gas-phase formation of HfH$_{3}$(CH$_{3}$O) and BH$_{2}$OCH$_{3}$ from HfH$_{2}$(CH$_{3}$O)$_{2}$ and BH$_{3}$ via ligand exchange / ωB97X-D3(BJ) / ΔS of reaction at 1 bar and 298 K -7.3 J/(mol K) / zero-point energy correction to the reaction enthalpy 4.5 kJ/mol
gas-phase reaction Sb(N(CH$_{3}$)$_{2}$)3 + OH → Sb(CH$_{3}$NCH$_{2}$)(N(CH$_{3}$)$_{2}$)2 + H$_{2}$O / ωB97X-D3(BJ) / ΔS of reaction at 1 bar and 298 K 20.1 J/(mol K) / zero-point energy correction to the reaction enthalpy -3.2 kJ/mol
gas-phase CH$_{3}$OH activation by Pt(CH$_{3}$)$_{2}$(CO)$_{2}$ through oxidative addition to yield PtH(CH$_{3}$O)(CH$_{3}$)$_{2}$(CO)$_{2}$ / ωB97X-D3(BJ) (remark: the path may end in a higher isomer of the product) / ΔS of reaction at 1 bar and 298 K -171.6 J/(mol K) / zero-point energy correction to the reaction enthalpy 0.9 kJ/mol
gas-phase formation of Ti(CH$_{3}$)$_{4}$ and Al(CH$_{3}$)$_{2}$I from Ti(CH$_{3}$)$_{3}$I and Al(CH$_{3}$)$_{3}$ via ligand exchange / ωB97X-D3(BJ) / ΔS of reaction at 1 bar and 298 K 1.8 J/(mol K) / zero-point energy correction to the reaction enthalpy -2.5 kJ/mol
vapor-phase protolysis SnCl$_{2}$ + CH$_{3}$C(O)OH -> Sn(CH$_{3}$C(O)O)Cl + HCl / ωB97X-D3(BJ) / ΔS of reaction at 1 bar and 298 K -28.1 J/(mol K) / zero-point energy correction to the reaction enthalpy -12.1 kJ/mol
gas-phase formation of CrH(O)$_{2}$Cl and Al(CH$_{3}$)$_{2}$Cl from CrO$_{2}$Cl$_{2}$ and AlH(CH$_{3}$)$_{2}$ via ligand exchange / ωB97X-D3(BJ) (remark: a species has a lower, rearranged form) / ΔS of reaction at 1 bar and 298 K 11.4 J/(mol K) / zero-point energy correction to the reaction enthalpy 2.4 kJ/mol
gas-phase reaction LaCp2(OEt) → LaCp2 + OEt / PBE0-D3(BJ) (remark: not checked against measurements) / reaction entropy ΔS$_{r}$ (298 K, 1 bar) 176 J/(mol K)
the gas-phase oxidative addition Rh(Me-amd)(CO) + HI → RhH(Me-amd)I(CO), Me-amd: N,N'-dimethylacetamidinate / ωB97X-D3(BJ) / ΔS of reaction at 1 bar and 298 K -150.9 J/(mol K) / zero-point energy correction to the reaction enthalpy 10.1 kJ/mol
the gas-phase ligand exchange RhH(CO)4 + SiH3N(CH3)2 → Rh(N(CH3)2)(CO)4 + SiH4 / ωB97X-D3(BJ) / ΔS of reaction at 1 bar and 298 K -32.4 J/(mol K) / zero-point energy correction to the reaction enthalpy -5.7 kJ/mol
GeH$_{4}$ oxidative addition at the rhodium center of Rh(acac)(CO) yielding RhH(GeH$_{3}$)(acac)(CO) in the gas phase, acac: acetylacetonate / ωB97X-D3(BJ) / ΔS of reaction at 1 bar and 298 K -142.6 J/(mol K) / zero-point energy correction to the reaction enthalpy 7.6 kJ/mol
gas-phase Rh(hfac)(CO) + CH$_{4}$ oxidative addition yielding RhH(hfac)(CH$_{3}$)(CO), hfac: hexafluoroacetylacetonate / ωB97X-D3(BJ) (remark: a species has a lower, rearranged form) / ΔS of reaction at 1 bar and 298 K -134.5 J/(mol K) / zero-point energy correction to the reaction enthalpy 2.0 kJ/mol
gas-phase Ir(hfac)(CO)$_{2}$ + HI oxidative addition yielding IrH(hfac)I(CO)$_{2}$, hfac: hexafluoroacetylacetonate / ωB97X-D3(BJ) (remark: the path may end in a higher isomer of the product) / ΔS of reaction at 1 bar and 298 K -160.3 J/(mol K) / zero-point energy correction to the reaction enthalpy 12.2 kJ/mol
gas-phase formation of TiH$_{4}$ and SiH$_{3}$Cl from TiH$_{3}$Cl and SiH$_{4}$ via ligand exchange / ωB97X-D3(BJ) / ΔS of reaction at 1 bar and 298 K -1.3 J/(mol K) / zero-point energy correction to the reaction enthalpy -3.5 kJ/mol
the gas-phase oxidative addition Ru(C6H6) + HF → RuH(C6H6)F / ωB97X-D3(BJ) (ωB97X-V for some structures) / ΔS of reaction at 1 bar and 298 K -136.5 J/(mol K) / zero-point energy correction to the reaction enthalpy 6.8 kJ/mol
gas-phase silylation Ni(dmap)2 + Si2H6 → Ni(SiH3)(dmap) + SiH3OCH(CH2N(CH3)2)(CH3), dmap: 1-dimethylamino-2-propoxide / ωB97X-D3(BJ) / ΔS of reaction at 1 bar and 298 K 75.8 J/(mol K) / zero-point energy correction to the reaction enthalpy -1.2 kJ/mol
gas-phase reaction of Ru(CH2CHCH2)2(COD) and AlCl3 yielding Ru(CH2CHCH2)(COD)Cl and Al(CH2CHCH2)Cl2, cod: 1,5-cyclooctadiene / ωB97X-D3(BJ) / ΔS of reaction at 1 bar and 298 K 61.5 J/(mol K) / zero-point energy correction to the reaction enthalpy -8.0 kJ/mol